DFT results

With r2SCAN+rVV10, we obtain for amorphous C$_8$N$_{26}$Si$_{66}$ (ρ = 2.588 g/cm³) (remark: a learned potential made the glass) a vibrational specific heat (harmonic, T = 100 K) of 0.232 kJ/(kg K), a vibrational specific heat (harmonic, T = 150 K) of 0.400 kJ/(kg K), a vibrational specific heat (harmonic, T = 200 K) of 0.538 kJ/(kg K), a vibrational specific heat (harmonic, T = 250 K) of 0.646 kJ/(kg K), a vibrational specific heat (harmonic, T = 300 K) of 0.729 kJ/(kg K) and a vibrational specific heat (harmonic, T = 400 K) of 0.843 kJ/(kg K).
Calculations on Ni$_{36}$Ir$_{28}$Al$_{20}$P$_{16}$ glass with r2SCAN (remark: a learned potential made the glass) yield a vibrational specific heat (harmonic, T = 500 K) of 0.281 kJ/(kg K) and a vibrational specific heat (harmonic, T = 600 K) of 0.285 kJ/(kg K).